According to DFT (r2SCAN), an O atom (bonded to 1 In, 1 Ga and 1 Zn at 1.84 to 2.02 Å) in non-crystalline InGaZnO₄ (quenched sample no. 2, free of defects) (remark: such values missed their lab check; a learned potential made the glass) has a quadrupole coupling C_Q of ¹⁷O of 5.36 MHz and a field-gradient asymmetry η of 0.87.